How well do first-principles methods describe hexagonal Na3Sb?

Density. Calculations give 2.662 g/cm³ with DFT (PBE), 2.727 g/cm³ with DFT (r2SCAN), 2.75 g/cm³ with r2SCAN+rVV10, 2.731 g/cm³ with hybrid DFT (HSE06), 2.72 g/cm³ with r2SCANh and 2.746 g/cm³ with DFT (PBEsol). In the lab it is 2.67 g/cm³ (Na3As type), 2.69 g/cm³ (X-ray density) and 2.68 g/cm³ (hexagonal, calculated from X-ray cell).